First-principles data

A (010)-oriented film of CuY2Te (around 11 Å in thickness, indices relative to the ordered structure's axes, outermost Te exchanged for Se) was studied in vdW-DF, where its average DOS within approximately ±0.2 eV of the Fermi level equals 0.874 states/eV per atom. A (100)-oriented film of PdRhAs (around 8 Å in thickness, indices relative to the ordered structure's axes, outermost Rh exchanged for Co) was studied in HSE06, where its average DOS within approximately ±0.2 eV of the Fermi level equals 0.294 states/eV per atom, its spin polarization near the Fermi level equals 16.31 % and its largest on-site spin moment equals 2.026 μ_B. Within r²SCAN+rVV10, Ni3PdCo2(100) surface (space group C2/m) (8.2 Å thick film) is found to have an average DOS within approximately ±0.2 eV of the Fermi level of 0.999 states/eV per atom, a spin polarization near the Fermi level of -68.00 % and a largest on-site spin moment of 2.085 μ_B. SnPdSe2(11-20) surface (space group R-3m) (7.9 Å thick film) was studied in SCAN+rVV10, where its average DOS within approximately ±0.2 eV of the Fermi level equals 0.576 states/eV per atom. Within LDA, a (110)-oriented film of InPt2Sc (approximately 9 Å thick, with Al on the outermost In sites) is found to have an average DOS within approximately ±0.2 eV of the Fermi level of 0.459 states/eV per atom. A (111)-oriented film of Mn3Sb (approximately 9 Å thick, with Fe on the outermost Mn sites) was studied in rMS-RPBEl, where its average DOS within approximately ±0.2 eV of the Fermi level equals 0.571 states/eV per atom, its spin polarization near the Fermi level equals -20.81 % and its largest on-site spin moment equals 2.459 μ_B. Within PBEsol, ordered Hf0.8Zr0.2Co (space group P4/mmm) (remark: doubtful) is found to have an average DOS within approximately ±0.2 eV of the Fermi level of 1.019 states/eV per atom and a largest on-site spin moment of 0.802 μ_B. Within r²SCAN, the (0001) surface of Ca3Sn (space group P63/mmc) (11.1 Å film) is found to have an average DOS within approximately ±0.2 eV of the Fermi level of 0.663 states/eV per atom.